Simulation summary

At the HSE level, a Ga-site vacancy with 2 H atoms added, near the interface of Al₂O₃ on (0001) GaN (d = 0.8 Å into GaN, interface 1: Ga-polar GaN(0001)/Al₂O₃) (remark: one site in one model; shallow levels aren't counted; includes a wider rearrangement of the stack) shows a most stable defect charge state with the Fermi energy at the valence-band maximum of GaN of 5 e and a q (EF at GaN CBM) of -1 e.

At the TASK level, an interfacial N-vacancy–H complex in the coherently strained Al₀.₂₅Ga₀.₇₅N/GaN(0001) heterostructure (1.6 Å into the Al0.25Ga0.75N from interface 2, the N face, (000-1), of GaN against Al0.25Ga0.75N) (remark: one site in one model; shallow levels aren't counted; the passivant doesn't stay bonded at the defect) shows a most stable defect charge state with the Fermi energy at the valence-band maximum of GaN of 2 e and a q (EF at GaN CBM) of 0.00 e.

According to TASK, an Al vacancy near the interface of pseudomorphic Al₀.₅Ga₀.₅N on GaN(0001) (6.0 Å into the Al₀.₅Ga₀.₅N from interface 2, the N-face (000-1) of GaN against Al₀.₅Ga₀.₅N, site bonded to 4 N) (remark: one site in one model; shallow levels aren't counted) has a most stable defect charge state with the Fermi energy at the valence-band maximum of GaN of 0.00 e and a q (EF at GaN CBM) of -3 e.

At the r²SCAN level, a Ga vacancy near the interface of SiO2 on GaN(1-100) (1.5 Å into the GaN from interface 2, at a site bonded to 4 N) (remark: one site in one model; shallow levels aren't counted; the defect moves or rebonds away from this site) shows a most stable defect charge state with the Fermi energy at the valence-band maximum of GaN of 3 e and a q (EF at GaN CBM) of -3 e.

At the TASK level, an N dangling bond + F, backed by two Si, near the interface of Si₃N₄ on polar GaN faces (a-Si₃N₄/GaN(0001) Ga-face, interface 1, 5.4 Å into the a-Si₃N₄) (remark: one site in one model; shallow levels aren't counted; a lower structure may be missing; the passivant doesn't stay bonded at the defect; the defect moves or rebonds away from this site) shows a most stable defect charge state with the Fermi energy at the valence-band maximum of GaN of -1 e and a q (EF at GaN CBM) of -2 e.